Computed values

fluorine-terminated silicon (110) with one Si-F bond per top-layer atom, etch step (*Si)(*SiF)2SiF + HF(g) → (*SiF)2SiF2 + *SiH (HF breaking the Si-Si back bond), A_cell = 1.25 nm²
functional: RPBE//r²SCAN+rVV10
remark: not checked against measurements
binding energy of the reactant to the surface (negative if bound): 0.07 eV
energy of reaction (infinitely separated reactants to product): -0.40 eV